Computed values

r²SCAN predicts that Ta6MoN7(11-20) surface (space group P-6, no. 174) has a surface energy of 2.89 J m-2.

r²SCAN gives Li3Ca2PN4(10-1) surface (space group P21/m, no. 11) (remark: may be polar) a surface energy of 1.50 J m-2.

r²SCAN gives SmNi4Si(130) surface (space group Cmmm, no. 65) (non-spin-polarized) a surface energy of 1.99 J m-2.

r²SCAN gives Ag4HgGe2S7(010) surface (space group Cc, no. 9) (remark: perhaps lowered by a distortion) a surface energy of 0.37 J m-2.

r²SCAN gives ZrSe(103) surface (space group I41md, no. 109) a surface energy of 1.42 J m-2.

r²SCAN predicts that OsSeS(10-11) surface (space group R3, no. 146) has a surface energy of 1.31 J m-2.

r²SCAN predicts that Ta7Rh24Pt9(0001) surface (space group P-6m2, no. 187) has a surface energy of 1.50 J m-2.

r2SCAN+rVV10 predicts that silver tantalate(10-11) surface (space group R-3c, no. 167) has a surface energy of 1.33 J m-2.

r2SCAN+rVV10 gives BiHgO2Cl(100) surface (space group P21/m, no. 11) a surface energy of 0.37 J m-2.

r2SCAN+U gives BeNiAl4O8(21-30) surface (space group P63mc, no. 186) a surface energy of 1.95 J m-2.

GGA-PBEsol gives Pt4BeGe2Si(20-1) surface (space group P21, no. 4) a surface energy of 1.45 J m-2.

r²SCAN gives La16TbIr15O48(1-12) surface (space group P-1, no. 2) (remark: may be polar) a surface energy of 1.52 J m-2.